With r2SCAN meta-GGA, we obtain for Al₂Au₅Ag in Immm a states at Fermi level with spin-orbit coupling of 0.29 per eV per atom. With r2SCAN meta-GGA, we obtain for PdTiHf₂ in P4/mmm a states at Fermi level with spin-orbit coupling of 0.75 per eV per atom. With r2SCAN meta-GGA, we obtain for PtNiCo in Imm2 a states at Fermi level with spin-orbit coupling of 0.73 per eV per atom and a cohesive energy with spin-orbit coupling of 4.87 eV/atom. With r2SCAN meta-GGA, we obtain for Al₈Au₄SrSi in P4mm a states at Fermi level with spin-orbit coupling of 0.26 per eV per atom. With r2SCAN meta-GGA, we obtain for SnZn₂Rh₄V in P4/mmm a states at Fermi level with spin-orbit coupling of 0.27 per eV per atom. Calculations on PtNiPuU in F4̄3m with r2SCAN meta-GGA yield a states at Fermi level with spin-orbit coupling of 1.41 per eV per atom. Calculations on Ir₁₂Sc₂B₇ in P6̄ with r2SCAN meta-GGA yield a states at Fermi level with spin-orbit coupling of 0.36 per eV per atom and a cohesive energy with spin-orbit coupling of 6.53 eV/atom. With r2SCAN meta-GGA, we obtain for FeTi₂Hf₈Sb₅ in I422 a states at Fermi level with spin-orbit coupling of 0.67 per eV per atom. With r2SCAN meta-GGA, we obtain for ZnIrRh₂ in P4/mmm a states at Fermi level with spin-orbit coupling of 0.94 per eV per atom and a cohesive energy with spin-orbit coupling of 4.79 eV/atom. With r2SCAN+rVV10, we obtain for HfAg₃Te₄ in P4̄3m a states at Fermi level with spin-orbit coupling of 0.83 per eV per atom. With r2SCAN meta-GGA, we obtain for Am₂ThO₆ in P3̄m1 a states at Fermi level with spin-orbit coupling of 0.68 per eV per atom. With r2SCAN meta-GGA, we obtain for GaPtYb in Pnma a states at Fermi level with spin-orbit coupling of 1.62 per eV per atom. With r2SCAN meta-GGA, we obtain for PdRh₅Hf₆ in Immm a states at Fermi level with spin-orbit coupling of 0.66 per eV per atom. Calculations on Pt₂Pd₄Mg in C2/m with r2SCAN meta-GGA yield a states at Fermi level with spin-orbit coupling of 1.03 per eV per atom. With r2SCAN meta-GGA, we obtain for Sn₂AgCa in Cmcm a states at Fermi level with spin-orbit coupling of 0.30 per eV per atom. With r2SCAN+rVV10, we obtain for SrBaSb₂As₂ in Pm a states at Fermi level with spin-orbit coupling of 0.29 per eV per atom. With r2SCAN meta-GGA, we obtain for HfZr2TiCu2 in P4mm a states at Fermi level with spin-orbit coupling of 0.54 per eV per atom and a cohesive energy with spin-orbit coupling of 5.06 eV/atom. Calculations on ZnPtSc₂ in Fm3̄m with r2SCAN meta-GGA yield a states at Fermi level with spin-orbit coupling of 0.47 per eV per atom and a cohesive energy with spin-orbit coupling of 4.55 eV/atom. Calculations on SnVZr in P4/nmm with r2SCAN meta-GGA yield a states at Fermi level with spin-orbit coupling of 0.50 per eV per atom. Calculations on Pd5CuSn2 in Pbam with r2SCAN meta-GGA yield a states at Fermi level with spin-orbit coupling of 0.42 per eV per atom. Calculations on Ag3Sn4Se8 in C2/m with r2SCAN+rVV10 yield a states at Fermi level with spin-orbit coupling of 0.34 per eV per atom. Calculations on Bi₂K₅F₁₂ in C2/m with r2SCAN meta-GGA yield a states at Fermi level with spin-orbit coupling of 0.22 per eV per atom. Calculations on Hg₂LuGd in P4/mmm with r2SCAN meta-GGA yield a states at Fermi level with spin-orbit coupling of 0.74 per eV per atom. With r2SCAN meta-GGA, we obtain for Sc3Hf2Zr in P21/m a states at Fermi level with spin-orbit coupling of 1.32 per eV per atom and a cohesive energy with spin-orbit coupling of 4.93 eV/atom.